DFT results

With rev-vdW-DF2, we obtain for C adsorbed on Si-terminated Mo3Si(110) (1.5 C atoms/nm², most stable site) a C height above the topmost atoms of the clean surface of 0.75 Å, a d_min(C–Mo) of 2.01 Å, a d_min(C–Si) of 2.15 Å and a Bader net atomic charge Q(C) of -1.27 e.